Simulation summary

formula	symmetry	case	method	remark	IP [eV]	experiment
ordered Cd<sub>0.5</sub>Zn<sub>0.5</sub>S<sub>0.5</sub>Se<sub>0.5</sub> (11-20) surface	#156	8.0 Å thick	DFT-PBEsol	-	5.89	-
wurtzite InSb	P63mc	(10-10) surface, 15.9 Å film	DFT-r2SCAN	-	4.71	InSb (F-43m): ionisation energy 4.77 eV
CGe	#187	nanosheet, 2-layer slab	rSCAN	doubtful	4.79	-
MgS<sub>3</sub>Zn<sub>2</sub> (11-20) surface	#156	3.9 Å thick	DFT (LDA)	-	6.24	-